| formula | system | functional | remark | bond strength (BDE, 0 K) [eV] |
|---|---|---|---|---|
| vapor-phase elimination of atomic H from BH2(NCO) to give BH(NCO) | - | r2SCAN-D4//ωB97X-D3(BJ) | not checked against measurements | 4.11 |
| gas-phase dissociation MoCl2(NCMe)2 → MoCl2(NCMe) + MeCN | NCMe: acetonitrile | r2SCAN-D4//ωB97X-D3(BJ) | not checked against measurements | 0.54 |
| the gas-phase dissociation SiCl3Br → SiCl2Br + Cl | - | ωB97M-V//ωB97X-D3(BJ) | not checked against measurements | 4.68 |
| gas-phase dissociation ZnMe(dmae) → Zn(dmae) + CH3 | dmae: 2-dimethylaminoethoxo | r2SCAN-D4//ωB97X-D3(BJ) | not checked against measurements | 2.96 |
| the gas-phase dissociation W(C2Me2)(CO)4 → W(CO)4 + MeC≡CMe | C2Me2: 2-butyne | ωB97M-V//ωB97X-D3(BJ) | not checked against measurements | 2.55 |
| vapor-phase elimination of atomic F from PtF3 to give PtF2 | - | PBE0-D3(BJ)//ωB97X-D3(BJ) | not checked against measurements | 2.26 |
| gas-phase dissociation AlMe(vinyl) → AlMe + C2H3 | - | CCSD(T)//ωB97X-D3(BJ) | not checked against measurements | 2.20 |
| gas-phase dissociation BMe(NH2)2 → B(NH2)2 + CH3 | - | B2GP-PLYP-D3(BJ)//ωB97X-D3(BJ) | not checked against measurements | 4.38 |
| vapor-phase elimination of atomic Br from GeH3Br to give GeH3 | - | r2SCAN-D4//ωB97X-D3(BJ) | not checked against measurements | 3.48 |
| the gas-phase dissociation ZrCl3(NHMe) → ZrCl2(NHMe) + Cl | - | r2SCAN-D4//ωB97X-D3(BJ) | not checked against measurements | 5.01 |
| gas-phase dissociation AlMe(OH2) → AlMe + H2O | - | B2GP-PLYP-D3(BJ)//ωB97X-D3(BJ) | not checked against measurements | 0.26 |
| gas-phase dissociation IrCp(OH2) → Ir(OH2) + Cp | - | B2GP-PLYP-D3(BJ)//ωB97X-D3(BJ) | not checked against measurements; includes a large, rough spin-orbit shift; a ground state's spin is unsure | 3.64 |
| gas-phase dissociation MoO2(NEt2) → MoO2 + NEt2 | - | r2SCAN-D4//ωB97X-D3(BJ) | not checked against measurements | 3.77 |
| vapor-phase elimination of atomic Cl from GeClI2 to give GeI2 | - | CCSD(T)//ωB97X-D3(BJ) | not checked against measurements | 2.16 |
| the gas-phase dissociation Te(tBu) → Te + tBu | - | CCSD(T)//ωB97X-D3(BJ) | not checked against measurements | 2.00 |
| gas-phase dissociation BH3(py) → BH2(py) + H | py: pyridine | ωB97M-V//ωB97X-D3(BJ) | not checked against measurements | 2.98 |